Calculated properties

| Formula | Space group | Case | Functional | Remark | Result |
|---|---|---|---|---|---|
| BaTeSe2 | C2/c | neutral tellurium-on-selenium antisite defect, 32-atom cell | rev-vdW-DF2 | - | theoretical gap between filled and empty levels 0.000 eV |
| YCrO4F | C2/m | oxygen-site bromine (site 1 of 3), 1 in 16 | GAM | - | theoretical gap between filled and empty levels 0.375 eV |
| rhombohedral antimony tritelluride | R-3m | antimony-site gold, 1 in 14 | rVV10 | - | theoretical gap between filled and empty levels 0.000 eV |
| Cs2Mn3Te4 | Ibam | tellurium-site bismuth, 1 in 16 | HSE06 | not the ground state | theoretical gap between filled and empty levels 0.871 eV; net spin moment of the cell 59 μB; largest spin moment on one atom 4.520 μB |
| stannite CZGSe | I-42m | selenium-site silicon, 1 in 16 | HSE06 | - | theoretical gap between filled and empty levels 0.000 eV |
| chalcopyrite copper indium telluride | - | indium-site nickel, 1 in 8 | PBEsol | - | theoretical gap between filled and empty levels 0.000 eV |
| In3AlNP3 | Cm | neutral phosphorus vacancy (site 6 of 6), 48-atom cell | HSE06 | - | theoretical gap between filled and empty levels 0.000 eV |
| chalcopyrite silver aluminum disulfide | - | aluminum-site titanium, 1 in 8 | HSE06 | - | theoretical gap between filled and empty levels 2.194 eV; net spin moment of the cell 1 μB; largest spin moment on one atom 0.873 μB |
| HfSn3S2Se6 | P2/m | sulfur-site chlorine, 1 in 4 | vdW-DF2 | - | theoretical gap between filled and empty levels 0.000 eV |
| CuAsF5 | C2/c | fluorine-site oxygen (next to 1 As), 1 in 20 | HSE06+D3(BJ) | not the ground state | theoretical gap between filled and empty levels 1.828 eV; net spin moment of the cell 4.999 μB; largest spin moment on one atom 1.047 μB |
| Mg2MnGaN4 | Pmn21 | neutral Ga-on-Mn antisite, 32-atom cell | HSE06 | - | theoretical gap between filled and empty levels 0.714 eV; net spin moment of the cell 4 μB; largest spin moment on one atom 1.865 μB |
| HfTiSi2O8 | Cm | neutral oxygen vacancy (site 3 of 8), 36-atom cell | HSE06 | - | theoretical gap between filled and empty levels 0.932 eV; net spin moment of the cell 2 μB |
| MoPt7N16 | P-1 | far pair | LDA | doubtful: the moment doesn't fit the electron count, so bands are partly filled on this k-mesh | theoretical gap between filled and empty levels 0.000 eV |
| Pb3Sn2S2Se3 | R3m | sulfur-site bismuth (next to 6 Pb), 1 in 8 | HSE06 | - | theoretical gap between filled and empty levels 0.000 eV |
| Ga7P4Sb3 | Cm | neutral antimony vacancy (site 2 of 3), 42-atom cell | SCAN+rVV10 | - | theoretical gap between filled and empty levels 0.000 eV |
| Sn5Ge8C | Cm | tin-site silicon (site 5 of 5), 1 in 15 | HSE12s | - | theoretical gap between filled and empty levels 0.000 eV |